hydroxylated (-111) surface of monoclinic ZrO₂ with 4.5 bridging OH groups per nm², surface Zr atom (bonded to 6 O, and to N of the adsorbate; 1.5 Å below the adsorbate-free surface's top heavy atom; one of 2 alike) beside intact adsorbed Sn(NMe2)4, coverage 0.75 per nm² by r²SCAN+rVV10 (remark: a bond of the surface opens) => d_min(Zr–O) 2.09 Å, largest bonded Zr–O distance 2.30 Å, substrate–adsorbate bond distance d(Zr–N) 2.50 Å